Computed values

| formula | case | theory | remark | result |
|---|---|---|---|---|
| interfacial diffusion of N at the Cu(111)/TaN(0001) coincidence interface with Ta-terminated WC-type TaN | 4:3 coincidence cell, rotation angle 30°, TaN strained by -0.6% and -0.6% | r2SCAN meta-GGA | this method missed its lab check; an idealized interface | energy barrier for interstitial nitrogen migration parallel to [-101] 0.80 eV; energy barrier for interstitial nitrogen migration parallel to [1-21] 0.80 eV |
| N diffusion along the Σ13 (31-40)[0001] symmetric tilt grain boundary in hcp Ru | - | DFT (PBEsol) | the same calculation in r2SCAN missed its lab check | energy barrier for interstitial nitrogen migration parallel to [0001] 0.58 eV; energy barrier for interstitial nitrogen migration parallel to [5-720] 1.91 eV |